DFT results

When a Li atom occupying a Co lattice site (LiCo) in D019 WCo₃ (1/18 substitution) is calculated with r2SCAN, the substitution energy is 1.25 eV.
When a Sc atom occupying a vanadium lattice site (Sc_V) in tetragonal O4 V1 Y1 (I4₁/amd) (1/6 substitution) is calculated with r2SCAN, the substitution energy is 4.80 eV.
We ran r2SCAN on Bi substituting for W in tetragonal WO3 (P4/ncc) (1 in 8) and found that its substitution energy is 8.46 eV.
When a Nb atom occupying a Ta lattice site (NbTa) (site 1 of 3) in trigonal C2 Mo1 Ta1 (P3) (1/9 substitution) is calculated with HSE06 (remark: doubtful: it includes the strain energy of another functional's geometry), the substitution energy is 0.09 eV.
When a Si atom occupying a B lattice site (SiB) (site 1 of 2) in triclinic Al3 As6 B2 In1 (P1) (1/4 substitution) is calculated with HSE06 (remark: doubtful: it includes the strain energy of another functional's geometry), the substitution energy is -0.71 eV.
We ran r2SCAN on a Sb atom occupying a Ru lattice site (SbRu) in hexagonal perovskite NaBa₃Ru₂O₉ (1/4 substitution) (remark: not the ground state; doubtful) and found that its substitution energy is -1.18 eV.
When a Se atom occupying a Te lattice site (SeTe) in tetragonal Si1 Ta1 Te1 (P4/nmm) (1/8 substitution) is calculated with LDA (remark: doubtful: it includes the strain energy of another functional's geometry), the substitution energy is -0.56 eV.
When an Au atom occupying an Ag lattice site (AuAg) in rhombohedral Ag1 Mg4 Sr1 Zn2 (R3̄m) (1/4 substitution) is calculated with HSE06, the substitution energy is -0.95 eV.
We ran HSE06 on Zn substituting for Al in Pt2CuAl (P4/mmm) (1 in 8) and found that its substitution energy is 1.23 eV.
We ran SevenNet-0 (machine-learned potential) on a Re atom occupying a Ti lattice site (ReTi) in anti-CdI2-type Ti₂O (1/18 substitution) and found that its substitution energy is 2.45 eV.
When a Co atom occupying a Fe lattice site (CoFe) in orthorhombic C4 Fe1 K2 O4 (Fddd) (1/4 substitution) is calculated with r2SCAN, the substitution energy is 1.90 eV.
We ran r2SCAN+SOC on a N atom occupying a B lattice site (NB) (site 2 of 2) in beta-MoB₂ (R3̄m) (1/16 substitution) (remark: doubtful: it includes the strain energy of another functional's geometry) and found that its substitution energy is 4.30 eV.
When Zr substituting for Bi in YTl2BiS4 (P2/m) (1 in 4) is calculated with PBEsol, the substitution energy is -2.72 eV.
We ran r2SCAN on K substituting for Zr in reidite (ZrSiO4) (I41/a) (1 in 4) and found that its substitution energy is 13.27 eV.
When Au substituting for Zn in Ca2Ag5Zn2 (P4/mmm) (1 in 8) is calculated with PET-OMat-S (machine-learned potential) (remark: doubtful: it relaxed to a cell whose proportions differ from the given one's by over 8%), the substitution energy is -0.53 eV.
When Cu substituting for Ga (4-fold site) in Ca2ZnGa3Al4 (P-4m2) (1 in 12) is calculated with SevenNet-l3i5 (machine-learned potential), the substitution energy is 0.07 eV.